crystal; symmetry; theory; result
AlNb4GeC2; #187; PET-OMat-S (machine-learned potential); "Hill-averaged shear modulus GH 107.1 GPa; Hill-averaged Young's modulus 268.1 GPa; elastic stiffness constant C11 300.0 GPa; elastic stiffness constant C12 94.52 GPa; elastic stiffness constant C13 134.6 GPa; elastic stiffness constant C33 295.1 GPa"
W2SeO5; I4/mmm; PET-OMAD-S (machine-learned potential); "Hill-averaged shear modulus GH 95.84 GPa; Hill-averaged Young's modulus 247.2 GPa; highest Gamma-point phonon wavenumber of the calculated cell 887.0 cm^-1; Poisson's ratio (Hill) 0.290; longitudinal acoustic velocity (polycrystalline average) 6.819 km s⁻¹; shear sound speed (polycrystalline) 3.710 km s⁻¹"
PdBa2O4; #65; SevenNet-l3i5 (machine-learned potential); "Hill-averaged shear modulus GH 32.91 GPa; Hill-averaged Young's modulus 85.72 GPa; Poisson's ratio (Hill) 0.302; longitudinal acoustic velocity (polycrystalline average) 4.719 km s⁻¹; shear sound speed (polycrystalline) 2.513 km s⁻¹; θD from elastic constants 306.6 K"
TiCuZnGe; Pmmm; PET-OMAD-S (machine-learned potential); "Hill-averaged shear modulus GH 61.61 GPa; Hill-averaged Young's modulus 158.1 GPa; Poisson's ratio (Hill) 0.283; longitudinal acoustic velocity (polycrystalline average) 5.219 km s⁻¹; shear sound speed (polycrystalline) 2.871 km s⁻¹; θD from elastic constants 396.7 K"